Computed values

| crystal | symmetry | method | result |
|---|---|---|---|
| RbLiOs2O8 | C2/m | r²SCAN | sizes of spin moments (with spin-orbit coupling, Os) 0.28 μB |
| Bi6OsO12 | R-3 | r²SCAN | sizes of spin moments (with spin-orbit coupling, Os) 0.77 μB |
| Y5Fe2Te2 | Cmcm | r2SCAN+rVV10 | sizes of spin moments (with spin-orbit coupling, Fe) 2.32 μB |
| TlBaFe2Cl8 | C2/m | r2SCAN+U+rVV10 | sizes of spin moments (with spin-orbit coupling, Fe) 3.71 μB; net spin moment (with spin-orbit coupling) 9.00 μB per formula unit |
| TlMgRu2O8 | C2/m | r²SCAN | sizes of spin moments (with spin-orbit coupling, Ru) 0.59 μB; sizes of spin moments (with spin-orbit coupling, O) 0.13 μB; net spin moment (with spin-orbit coupling) 2.99 μB per formula unit |
| Ni8Pt2Ge | C2/m | r²SCAN | sizes of spin moments (with spin-orbit coupling, Pt) 0.27 μB; net spin moment (with spin-orbit coupling) 4.89 μB per formula unit |
| K2InPuF8 | I-4m2 | r²SCAN | sizes of spin moments (with spin-orbit coupling, Pu) 4.29 μB; net spin moment (with spin-orbit coupling) 4.85 μB per formula unit |
| HfFeAl2 | P21/m | r²SCAN | sizes of spin moments (with spin-orbit coupling, Fe) 2.13 μB |
| Ti2Fe2Ir2InGa | P-4m2 | r²SCAN | sizes of spin moments (with spin-orbit coupling, Fe) 2.62 μB |
| TiTa2Se4S2 | P3m1 | r2SCAN+rVV10 | sizes of spin moments (with spin-orbit coupling, Ta) 0.32 μB; net spin moment (with spin-orbit coupling) 1.24 μB per formula unit |
| Cs3Cu2SnBr9 | P-3m1 | r2SCAN+rVV10 | sizes of spin moments (with spin-orbit coupling, Cu) 0.19 μB; net spin moment (with spin-orbit coupling) 0.64 μB per formula unit |
| CuPuBr5 | C2/c | r2SCAN+rVV10 | sizes of spin moments (with spin-orbit coupling, Cu) 0.19 μB; sizes of spin moments (with spin-orbit coupling, Pu) 4.08 μB; net spin moment (with spin-orbit coupling) 3.88 μB per formula unit |